PBEsol run on MgCd2Sn (space group P4/mmm), in the unit cell of MgAg2Sn finished: resistivity times mean free path, ρλ (in the basal plane) = 8.367 10⁻¹⁶ Ω m², resistivity times mean free path, ρλ (along c) = 7.628 10⁻¹⁶ Ω m²
PBEsol run on Li2TlAsBr6 (space group R-3) finished: electron effective mass = 0.58 electron masses